Calculated properties

formula & case & functional & remark & theoretical band-gap energy (counting any defect levels) [eV] \\
\hline
antipolar orthorhombic Pbca Hf$_{0.5}$Zr$_{0.5}$O$_2$ with a germanium cation fraction of 6.25% & +2% biaxial strain relative to the polar phase's (111) plane, lowest-energy orientation for this phase, one Hf$_{15}$Zr$_{15}$Ge$_2$O$_{64}$ SQS cell & HSE06 on r2SCAN+rVV10 geometries & not checked against measurements & 5.00 \\